First-principles data

Within B3LYP-D4/C-PCM, the second intermediate in Hf–O bond cleavage of Hf(OH)3-OHf(OH)3 (HfO2 cluster model) by H2SO4 in water (3 further explicit waters, etchant at 1 mol/L, its parts already together, a path on which the metal first binds the new group; at this point: with the bond whole and a new group other than water on the metal) is found to have a Hf(central)–O(leaving) bond length of 2.351 angstrom.